{"formula": "Ti3MoN4", "sg": "Pm-3m", "xc": "r²SCAN", "mean atomic volume [A^3/atom]": 9.6}
{"formula": "K₂LiAlAs₂", "sg": "Ibam", "xc": "r2SCAN+rVV10", "phononic thermal conductivity κph parallel to the crystallographic a axis at room temperature from the BTE at the r2SCAN level [W/m·K]": 3.94, "lattice thermal conductivity along the b axis at room temperature (BTE, r2SCAN) [W/m·K]": 1.79, "lattice thermal conductivity along the c axis at room temperature (BTE, r2SCAN) [W/m·K]": 5.13, "Λ50 at room temperature (phonon BTE, r2SCAN) [nm]": 22.2, "isotropic average of the lattice thermal conductivity tensor at room temperature without isotopic disorder (phonon Boltzmann equation, r2SCAN meta-GGA) [W/m·K]": 3.68, "Γ_4ph/Γ_total of heat-carrying phonons at room temperature (r2SCAN, BTE) [%]": 11.0}
{"formula": "B2 TiRu", "sg": "Pm3̄m", "xc": "r²SCAN", "G [GPa]": 118, "elastic modulus [GPa]": 303}
{"formula": "BaZnGeSe₄", "sg": "Ama2", "xc": "HSE06", "BTE-calculated κ_latt in the direction of easiest heat flow at room temperature (DFT-HSE06) [W/m·K]": 2.51}
{"formula": "GdGa", "sg": "Cmcm", "xc": "r²SCAN", "density [g/cm^3]": 7.72, "formation energy ΔEcp relative to the most competing phases [meV/atom]": -36, "cohesive energy [eV atom⁻¹]": 4.13, "electronic density of states at the Fermi level N(EF) [per eV per atom]": 0.65}
{"formula": "SrCr2O4", "sg": "Pmmn", "xc": "r²SCAN", "net magnetization [μB/atom]": 0.00}
{"formula": "Co₅Al₄Ge", "sg": "R3̄m", "xc": "r²SCAN", "density [g/cm^3]": 6.89, "formation energy ΔEcp relative to the most competing phases [meV/atom]": 15, "cohesive energy [eV atom⁻¹]": 4.62, "electronic density of states at the Fermi level N(EF) [per eV per atom]": 0.22}
{"formula": "Hf₂GaC", "sg": "P6₃/mmc", "xc": "r²SCAN", "rms electron velocity at the Fermi level [10⁵ m/s]": 6.59, "ωp,a [eV]": 5.00, "plasma frequency along the b axis [eV]": 5.00, "c-axis plasma frequency [eV]": 2.07}
{"formula": "gadolinium oxyorthosilicate", "sg": "C2/c", "case": "temperature: 300", "xc": "HSE06", "four-phonon scattering fraction for heat-carrying phonons at room temperature (BTE, HSE06) [%]": 6.9, "phonon mean free path at 50% cumulative lattice thermal conductivity at room temperature (BTE, HSE06) [nm]": 33.7}
{"formula": "Li₄CoMn₃(PO₄)₄", "sg": "Pm", "xc": "r2SCAN+U", "G [GPa]": 48, "elastic modulus [GPa]": 123}
{"formula": "Sc6MoO12", "sg": "R-3", "xc": "HSE06", "mean atomic volume [A^3/atom]": 11.2}
{"formula": "Cu2Sb-type manganese aluminum germanide", "sg": "P4/nmm", "xc": "r2SCAN+DMFT at 600 K with a fixed double counting, paramagnetic, with an assumed rate for phonons", "electrical resistivity at 600 K from dynamical mean-field theory [μΩ·cm]": 316}
{"formula": "BaRh₃Ga₂", "sg": "P6/mmm", "xc": "r²SCAN", "calculated bandgap [eV]": 0.00}
{"formula": "InBi", "sg": "Fm-3m", "case": "(311) surface", "xc": "r2SCAN+rVV10", "work function Φ [eV]": 4.16}
{"formula": "La₃ZnO", "sg": "Cmcm", "xc": "r2SCAN+rVV10", "incompressibility [GPa]": 58}
{"formula": "dysprosium bismuthide", "sg": "Fm3̄m", "xc": "r²SCAN", "G [GPa]": 37, "elastic modulus [GPa]": 93}